Simulation summary

Compound	System	Theory	Remark	Result
α-cristobalite SiO2(101) with 4.9 single silanols per nm²	Si atom (in ClH2Si; bonded to 2 H and Cl, and to O of the surface) of the adsorbed product of the step O-SiMe3* + SiH2Cl2 → O-SiH2Cl* + SiMe3Cl (earlier: SiMe3(NMe2) binds at O-H and loses NMe2 as HNMe2), coverage 0.61 per nm²	PBEsol ΔSCF on r2SCAN+rVV10 geometries	not checked against measurements; the product may have lower forms	Si 2p3/2 core-electron binding energy shift (ΔCEBE) from Si attached to 2 H and 2 Cl in an isolated SiH$_{2}$Cl$_{2}$ molecule -0.59 eV
bare, unpassivated (0001) surface of the α polymorph of Al$_{2}$O$_{3}$	Si atom (bonded to H and 3 C) of intact adsorbed SiHMe3, areal coverage of 0.73 per square nanometer	HSE06 ΔSCF on r2SCAN+rVV10 geometries	not checked against measurements; at best metastable, as a reacted form is lower	core-level Si 2p3/2 binding-energy shift (relative to Si bonded to H and 3 C in gaseous SiHMe3) 0.40 eV
germanium (100) surface (2×1) whose dimers each carry one hydrogen atom and one OH group, with all the groups on the same side of the row	Si atom (in SiH3; bonded to 3 H, and to O of the surface) of the adsorbed product of the step O-H* + SiH3(NiPr2) → O-SiH3* + HNiPr2, areal coverage of 0.78 per square nanometer	r2SCAN ΔSCF on r2SCAN+rVV10 geometries	not checked against measurements; the product may have lower forms	Si 2p3/2 core-level shift with respect to gaseous SiH$_{3}$(NiPr$_{2}$) (its Si bound to 3 H and N) -0.75 eV; initial-state part of the Si 2p3/2 shift (relative to Si bonded to 3 H and N in gaseous SiH3(NiPr2)) 0.67 eV; final-state (screening) part of the Si 2p3/2 shift (relative to Si bonded to 3 H and N in gaseous SiH3(NiPr2)) -1.42 eV
bare, unpassivated amorphous InGaZnO$_{4}$	Si atom (in C3H9Si; bonded to 3 C, and to O of the surface) of reacted SiMe3Cl (split into C3H9Si (on O) and Cl (on Zn)), areal coverage of 0.86 per square nanometer	PBEsol ΔSCF on r2SCAN+rVV10 geometries	not checked against measurements; one small patch, and a learned potential made the glass; other products may be lower	shift of the silicon 2p3/2 binding energy from that of silicon bonded to 3 C and one Cl in trimethylsilyl chloride vapour -0.07 eV
bare, unpassivated (110) RuAl	Si atom (bonded to 4 C) of intact adsorbed SiMe4, areal coverage of 1.00 per square nanometer	r2SCAN ΔSCF on r2SCAN+rVV10 geometries	not checked against measurements; the hole is probably overscreened in this small cell	core-level Si 2p3/2 binding-energy shift (relative to Si bonded to 4 C in gaseous SiMe4, after adding the adsorbate-free surface's work function) -0.63 eV; final-state (screening) part of the Si 2p3/2 shift (relative to Si bonded to 4 C in gaseous SiMe4, after adding the adsorbate-free surface's work function) -1.63 eV
Mo(110), with half a layer of O in threefold hollows (2×1)	Si atom (in C3H9Si; bonded to 3 C, and to O of the surface) of reacted SiMe3Cl (split into C3H9Si (on O) and Cl (on Mo)), coverage 0.89 per nm²	PBEsol ΔSCF on r2SCAN+rVV10 geometries	not checked against measurements; other products may be lower	ΔBE(Si 2p3/2) vs. Si bonded to 3 C and Cl in Me3SiCl(g) after adding Φ of the adsorbate-free surface -0.94 eV
bare monoclinic ZrO2(-111)	Si atom (in C3H9Si; bonded to 3 C, and to O of the surface) of reacted SiMe3(NHSiMe3) (split into C3H9Si (on O) and C3H10NSi (on Zr)), coverage 0.75 per nm²	r2SCAN ΔSCF on r2SCAN+rVV10 geometries	not checked against measurements; other products may be lower	core-level Si 2p3/2 binding-energy shift (relative to Si bonded to N and 3 C in gaseous SiMe3(NHSiMe3)) -0.06 eV; initial-state part of the Si 2p3/2 shift (relative to Si bonded to N and 3 C in gaseous SiMe3(NHSiMe3)) 0.94 eV; final-state (screening) part of the Si 2p3/2 shift (relative to Si bonded to N and 3 C in gaseous SiMe3(NHSiMe3)) -1.00 eV
Ru(0001)-(2×2) with 0.25 ML of O in hcp sites	Si atom (in C6H14NSi; bonded to N, and to O and 2 Ru of the surface) of reacted SiH3(NiPr2) (split into C6H14NSi (on O and Ru) and 3 × H (on Ru)), areal coverage of 0.99 per square nanometer	r2SCAN ΔSCF on r2SCAN+rVV10 geometries	not checked against measurements; other products may be lower	Si 2p3/2 XPS chemical shift vs. Si bonded to 3 H and N in the free SiH$_{3}$(NiPr$_{2}$) molecule, corrected by adding the work function of the surface without the adsorbate -1.22 eV; initial-state part of the Si 2p3/2 shift (relative to Si bonded to 3 H and N in gaseous SiH3(NiPr2), after adding the adsorbate-free surface's work function) 1.62 eV; final-state (screening) part of the Si 2p3/2 shift (relative to Si bonded to 3 H and N in gaseous SiH3(NiPr2), after adding the adsorbate-free surface's work function) -2.84 eV
adsorbate-free Rh(111)	Si atom (in C6H14NSi; bonded to N, and to 3 Rh of the surface) of reacted SiH3(NiPr2) (split into C6H14NSi (on Rh) and 3 × H (on Rh)), areal coverage of 1.01 per square nanometer	RPBE ΔSCF on r2SCAN+rVV10 geometries	not checked against measurements; other products may be lower	Si 2p3/2 XPS chemical shift vs. Si bonded to 3 H and N in the free SiH$_{3}$(NiPr$_{2}$) molecule, corrected by adding the work function of the surface without the adsorbate -2.02 eV
clean C54 TiSi$_{2}$(001) surface	Si atom (bonded to 3 H, and to Si and Ti of the surface) of intact adsorbed Si2H6, areal coverage of 0.64 per square nanometer	RPBE ΔSCF on r2SCAN+rVV10 geometries	not checked against measurements; the thin slab distorts; the surface is metastable, as it has a lower form; partly dissociated, with a bond stretched by over 18%; at best metastable, as a reacted form is lower	Si 2p3/2 core-level shift (CLS) referenced to Si with 3 H and one Si as neighbors in the free Si$_{2}$H$_{6}$ molecule, with the surface's pre-adsorption work function added -2.96 eV
clean (100) facet of the cubic polymorph of TaN (distorted structure)	Si atom (in C3H9Si; bonded to 3 C, and to Ta of the surface) of reacted SiMe3(NHSiMe3) (split into C3H10NSi (on Ta) and C3H9Si (on Ta)), areal coverage of 0.65 per square nanometer	r2SCAN ΔSCF on r2SCAN+rVV10 geometries	not checked against measurements; the thin slab distorts; the surface is metastable, as it has a lower form; the slab is probably too thin, so it may be 0.4 eV off; other products may be lower	core-level Si 2p3/2 binding-energy shift (relative to Si bonded to N and 3 C in gaseous SiMe3(NHSiMe3), after adding the adsorbate-free surface's work function) -2.94 eV; initial-state part of the Si 2p3/2 shift (relative to Si bonded to N and 3 C in gaseous SiMe3(NHSiMe3), after adding the adsorbate-free surface's work function) -0.57 eV; final-state (screening) part of the Si 2p3/2 shift (relative to Si bonded to N and 3 C in gaseous SiMe3(NHSiMe3), after adding the adsorbate-free surface's work function) -2.37 eV
adsorbate-free W(110)	Si atom (in SiH; bonded to H, and to 3 W of the surface) of reacted SiH4 (split into SiH3 (on W) and H (on W)), areal coverage of 0.88 per square nanometer	r2SCAN ΔSCF on r2SCAN+rVV10 geometries	not checked against measurements; other products may be lower	Si 2p3/2 CLS relative to Si coordinated to 4 H in an isolated SiH$_{4}$ molecule, with the pre-adsorption surface work function added -2.46 eV; initial-state Si 2p3/2 binding energy shift (vs. Si bound to 4 H in gaseous SiH$_{4}$, work function of the adsorbate-free surface added) 1.31 eV; Si 2p3/2 binding-energy shift due to final-state effects, relative to silicon bonded to 4 hydrogen atoms in gaseous SiH$_{4}$, after adding the work function of the surface without adsorbates -3.77 eV
clean NiSi(010) (Pnma setting, b the shortest axis)	Si atom (in FSi; bonded to F, and to Ni and 2 Si of the surface) of reacted SiF2 (split into FSi (on Ni and Si) and F (on Si)), areal coverage of 0.89 per square nanometer	r2SCAN ΔSCF on r2SCAN+rVV10 geometries	not checked against measurements; the thin slab distorts; the surface is metastable, as it has a lower form; other products may be lower	Si 2p3/2 CLS relative to Si coordinated to 2 F in an isolated SiF$_{2}$ molecule, with the pre-adsorption surface work function added -5.52 eV; initial-state Si 2p3/2 binding energy shift (vs. Si bound to 2 F in gaseous SiF$_{2}$, work function of the adsorbate-free surface added) -0.61 eV; Si 2p3/2 binding-energy shift due to final-state effects, relative to silicon bonded to 2 fluorine atoms in gaseous SiF$_{2}$, after adding the work function of the surface without adsorbates -4.91 eV
β-Si$_{3}$N$_{4}$(0001) surface with 6.0 NH$_{2}$ and 6.0 NH groups per nm²	Si atom (in C4H11NSi; bonded to 2 H and N, and to N of the surface) of the adsorbed product of the step N-SiH2(NEt2)* + H → N-SiH2(NEtCHMe)* + H2 (earlier: SiH2(NEt2)2 binds at N-H and loses NEt2 as HNEt2), areal coverage of 0.67 per square nanometer	r2SCAN ΔSCF on r2SCAN+rVV10 geometries	not checked against measurements; the product may have lower forms	core-level Si 2p3/2 binding-energy shift (relative to Si bonded to 2 H and 2 N in gaseous SiH2(NEt2)2) -0.98 eV; initial-state part of the Si 2p3/2 shift (relative to Si bonded to 2 H and 2 N in gaseous SiH2(NEt2)2) -0.05 eV; final-state (screening) part of the Si 2p3/2 shift (relative to Si bonded to 2 H and 2 N in gaseous SiH2(NEt2)2) -0.93 eV
clean, dimerized Si$_{0.5}$Ge$_{0.5}$(100) with p(2x2) dimer buckling	Si atom (in C3H9Si; bonded to 3 C, and to Ge of the surface) of reacted SiMe3Cl (split into C3H9Si (on Ge) and Cl (on Si)), areal coverage of 0.82 per square nanometer	PBEsol ΔSCF on r2SCAN+rVV10 geometries	not checked against measurements; one random arrangement of the alloy; other products may be lower	shift of the silicon 2p3/2 binding energy from that of silicon bonded to 3 C and one Cl in trimethylsilyl chloride vapour -2.13 eV
bare AlN(10-10)	Si atom (in C4H12NSi; bonded to 2 C and N, and to N of the surface) of reacted SiMe3(NMe2) (split into C4H12NSi (on Al and N) and CH3 (on Al)), coverage 1.08 per nm²	r2SCAN ΔSCF on r2SCAN+rVV10 geometries	not checked against measurements; other products may be lower	Si 2p3/2 CLS (reference: Si bonded to N and 3 C in SiMe3(NMe2) vapor) 0.44 eV; initial-state part of the Si 2p3/2 shift (relative to Si bonded to N and 3 C in gaseous SiMe3(NMe2)) 1.68 eV; final-state (screening) part of the Si 2p3/2 shift (relative to Si bonded to N and 3 C in gaseous SiMe3(NMe2)) -1.24 eV
bare, unpassivated (110) NiAl	Si atom (bonded to 3 H, and to 2 Ni of the surface) of intact adsorbed SiH3, areal coverage of 1.08 per square nanometer	PBEsol ΔSCF on r2SCAN+rVV10 geometries	not checked against measurements	Si 2p3/2 CLS relative to Si coordinated to 4 H in an isolated SiH$_{4}$ molecule, with the pre-adsorption surface work function added -2.54 eV
bare monoclinic HfO2(001)	Si atom (in C3H9Si; bonded to 3 C, and to O of the surface) of reacted SiMe3Cl (split into C3H9Si (on O) and Cl (on Hf)), coverage 0.95 per nm²	HSE06 ΔSCF on r2SCAN+rVV10 geometries	not checked against measurements; the surface is metastable, as it has a lower form; other products may be lower	shift of the silicon 2p3/2 binding energy from that of silicon bonded to 3 C and one Cl in trimethylsilyl chloride vapour -0.74 eV
hydroxylated rutile SnO2(110), with 4.7 terminal OH and 4.7 bridging OH per nm²	Si atom (in C3H9Si; bonded to 3 C, and to O of the surface) of the adsorbed product of the step O-H* + SiMe3(NMe2) → O-SiMe3* + HNMe2, areal coverage of 0.78 per square nanometer	PBEsol ΔSCF on r2SCAN+rVV10 geometries	not checked against measurements; the product may have lower forms	Si 2p3/2 CLS (reference: Si bonded to N and 3 C in SiMe3(NMe2) vapor) -0.48 eV
H-covered Si(100)-p(2×1) with all dimers doubly occupied (one H per dimer Si)	Si atom (in Cl2Si; bonded to 2 Cl, and to 2 Si of the surface) of reacted SiCl2 (inserted into a surface Si-Si bond), areal coverage of 0.85 per square nanometer	HSE06 ΔSCF on r2SCAN+rVV10 geometries	not checked against measurements; other products may be lower	Si 2p3/2 XPS peak shift in binding energy, referenced to Si with 2 bonded Cl neighbours in SiCl$_{2}$ vapour -3.63 eV
adsorbate-free Cu(111)	Si atom (in ClH2Si; bonded to 2 H and Cl, and to 3 Cu of the surface) of reacted SiH3Cl (split into ClH2Si (on Cu) and H (on Cu)), areal coverage of 1.14 per square nanometer	PBEsol ΔSCF on r2SCAN+rVV10 geometries	not checked against measurements; other products may be lower	Si 2p3/2 XPS chemical shift vs. Si bonded to 3 H and Cl in the free SiH$_{3}$Cl molecule, corrected by adding the work function of the surface without the adsorbate -2.78 eV